crystal & symmetry & case & theory & remark & result & expt. \\
\hline
ErCo2Si2 & I4/mmm & - & r2SCAN, from the optical spectrum & - & free-carrier plasma energy 4.11 eV & - \\
TiScSb & P4/nmm, No. 129 & - & r²SCAN & - & largest local moment 0.67 Bohr magnetons; saturation magnetisation μ_0M_s 0.00 T; abs(P(EF)) 0.00 %; energy of the lowest non-ferromagnetic order relative to the ferromagnetic state -17 meV per magnetic atom & - \\
CsPbPS4 & Pnma & (201) surface & r2SCAN+rVV10 & - & surface energy 0.28 J/m2 & - \\
ZnNa4P2 & R-3m, No. 166 & - & strained cells' stresses (r2SCAN+rVV10) & - & longitudinal elastic modulus (AMSET input) 46 GPa & - \\
InAgGeSe4 & I-4, No. 82 & - & G₀W₀@r2SCAN (with r2SCAN's spin-orbit coupling added) & - & calculated direct QP gap (G₀W₀+SOC) 1.99 eV; calculated G0W0+SOC direct–fundamental gap difference 0.00 eV & - \\
calcium scandate & Pnma, No. 62 & - & HSE06 & - & BTE-calculated κ_latt in the direction of easiest heat flow at 300 K (DFT-HSE06) 10.93 W/mK & - \\
(0001) NbTi4Ge3 surface & P-31m, No. 162 & - & r²SCAN & - & vacuum work function 3.31 eV & - \\
1T-rhodium ditelluride & - & - & r2SCAN, from the Fermi surface & - & direction-averaged plasma frequency 5.39 eV & - \\
NbThC2 & R-3m, No. 166 & - & isotropic Eliashberg theory in r2SCAN & - & isotropic Eliashberg Tc (r2SCAN) 9.0 K & - \\
rock-salt yttrium monotelluride & - & - & r²SCAN & - & middle principal plasma frequency normalised by the highest 1; solar absorptance of a flat surface 42 %; visible light transmission (VLT) at 10 nm film thickness 78 %; localised surface plasmon Q factor (−ε1/ε2) for 800 nm light 2.23; power reflection coefficient at 800 nm 76 %; reflectance contrast between polarisations at 800 nm 0 points & - \\
Zr3WN6 & Ia-3 & - & r2SCAN+rVV10 & - & elastic shear modulus 121 GPa; Young's modulus 311 GPa & - \\
InBr2 & Pnna & - & HSE06+D3 & - & calculated minimum direct energy gap 3.20 eV; theoretical density 4.27 g/cm3; ΔE vs. competing phases 18 meV per atom & density 4.22 g/cm³ \\
monocalcium aluminate & P21/m, No. 11 & - & r²SCAN & without LO-TO splitting & maximum zone-center phonon frequency (no LO-TO splitting) 756 cm⁻¹ & - \\
Pr2B5 & C2/c, No. 15 & - & Meep, on r2SCAN & - & contrast for dense lines and spaces on the mask 96.6 %; mask-induced best-focus difference between two pitches 5.8 nm & - \\
SnInSb & Pnma, No. 62 & - & r2SCAN+rVV10 & - & middle principal plasma frequency normalised by the highest 0.86; solar absorptance of a flat surface 17 %; visible light transmission (VLT) at 200 nm film thickness 0.00 %; localised surface plasmon Q factor (−ε1/ε2) for 555 nm light 1.27; power reflection coefficient at 555 nm 80 %; reflectance contrast between polarisations at 555 nm 3 points & - \\
Ta3BN2 & Immm, No. 71 & temperature: 300 & PET-MAD, anharmonic (SCPH), static frequency at 300 K, on a structure that the potential relaxed and DFT didn't & - & static SCPH frequency of the lowest zone-center optical mode at 300 K using an MLIP 98 cm⁻¹ & - \\
In2F3 & P21/c, No. 14 & - & r²SCAN & - & net magnetic moment μ 0.00 μB/atom & - \\
Mn3OF5 & Cmmm, No. 65 & temperature: 300 & r²SCAN & without scattering by spins & maximum directional lattice thermal conductivity at 300 K from the Boltzmann transport equation with r2SCAN 7.05 W/mK; r2SCAN-BTE orientationally averaged lattice thermal conductivity at 300 K in the isotopically pure limit 5.36 W/mK; lattice contribution to the thermal conductivity along a at 300 K (Boltzmann transport, r2SCAN functional) 4.66 W/mK; b-axis κl at T = 300 K obtained by solving the BTE with the r²SCAN functional 4.38 W/mK; c-axis lattice thermal conductivity at 300 K from the Boltzmann transport equation with r2SCAN 7.05 W/mK & - \\
Ca3Li4Ge2N6 & C2/m, No. 12 & - & r²SCAN & - & theoretical density 3.53 g/cm3; ΔE vs. competing phases -4 meV per atom; cohesive energy of the solid 4.07 eV per atom & - \\
Pt5Ge & C2/m, No. 12 & - & r2SCAN, from the Fermi surface & - & direction-averaged plasma frequency 4.66 eV & - \\
Rh4Zn3As & P4/mmm & - & r²SCAN & - & formation enthalpy -0.48 eV per atom & - \\
Ba2Si3 & Cmcm, No. 63 & - & r2SCAN, from the Fermi surface & - & direction-averaged plasma frequency 2.99 eV & - \\
Mg5BaP4 & P-3m1, No. 164 & - & r²SCAN & - & volume per atom 22.2 Å³ per atom & - \\
Sr3Sn2O7 & Cmcm & - & r2SCANh & without LO-TO splitting & maximum zone-center phonon frequency (no LO-TO splitting) 788 cm⁻¹ & - \\